Calculated properties

At the hybrid DFT (HSE06) level, a neutral H interstitial (H(i)) in ordered Ta0.375Nb0.625As0.375P0.625 (Cm) (32-site supercell) shows a N(E) within ~0.4 eV of E_F of 0.219 states/eV per atom.
According to SCAN+rVV10, a neutral vacant N site (VN) (site 3 of 3) in Ti2W3N5 (P-6m2) (40-site supercell) has a N(E) within ~0.4 eV of E_F of 0.326 states/eV per atom.
At the HSE03 level, a Pd-for-Ti substitution (PdTi) in rock-salt TiN (6.25% Pd doping) shows a N(E) within ~0.4 eV of E_F of 0.382 states/eV per atom.
At the DFT (PBEsol) level, La4Ag3Cu (P4/mmm) shows a N(E) within ~0.4 eV of E_F of 1.077 states/eV per atom.